Calculated properties

| crystal | space group | case | method | remark | result |
|---|---|---|---|---|---|
| Mg2Si2PAs3 | C2, monoclinic | substitutional Na impurity at the Mg site, 1/8 substitution | DFT-r2SCAN | - | lattice constant a 11.95 Å; b lattice parameter 5.943 Å; c-axis length 5.888 Å; mean dopant-site bond length (CN = 4) 2.758 Å; change in average atomic volume 0.873 % |
| MgNi4P2(11-20) | R-3m, rhombohedral | 9.4 Å thick | DFT-HSE06 | - | workfunction 4.74 eV |
| In6Se3S5 | R3m, rhombohedral | substitutional Al impurity at the In site (next to 4 S), 1/12 substitution | r2SCAN+SOC | - | DOS within ~0.4 eV of EF 0.215 states/eV per atom |
| KRuS3 | R-3m, rhombohedral | - | DFT-r2SCAN | - | ΔHf -0.69 eV atom⁻¹ |
| Ta2Rh2In | - | film, in (001) orientation,, ~8 Å thick, indexed on the ordered crystal's axes, outermost Ta replaced by Nb | PBEsol+DMFT | - | largest local d moment surviving at long times in the paramagnet 0.265 μ_B; largest unscreened (instantaneous) d-shell local moment 1.802 μ_B; mass enhancement m*/m 1.183 |
| MgCe | Pm-3m, cubic | - | DFT-r2SCAN | - | DOS within ~0.2 eV of EF 3.327 states/eV per atom; average Fermi velocity 0.960 10⁵ m/s |
| Hf5Ru6Sn | Immm, orthorhombic | - | DFT-HSE06 | - | DOS within ~0.4 eV of EF 0.060 states/eV per atom |
| SmPtSi | I41md, tetragonal | - | HSE12s | - | theoretical band gap 0.00 eV |
| CsVSe3(110) | C2221, orthorhombic | 6.5 Å thick | MACE-MPA-0+D3(BJ) (machine-learned potential) | doubtful | surface energy σ 0.30 J m⁻² |
| CoPt2Al4(0001) | R-3m, rhombohedral | 6.8 Å thick | DFT-r2SCAN | - | avg. NN distance rNN 2.508 Å; film thickness (nucleus to nucleus) 4.964 Å; minimum atomic pair distance r_min 2.482 Å |
| RbCrS2O8 | P-3, trigonal | - | DFT-HSE06 | - | theoretical largest energy gap near the Fermi level 5.036 eV; theoretical gap between the highest occupied and lowest unoccupied levels 5.036 eV; largest local spin magnetic moment μ_spin 2.609 μ_B |
| CaCdI4 | C2/m | Se substituting for I (next to 1 Ca and 2 Cd), 1 in 24 | r2SCAN+D3(BJ) | - | net spin magnetisation per cell 1 μ_B; largest local spin magnetic moment μ_spin 0.570 μ_B |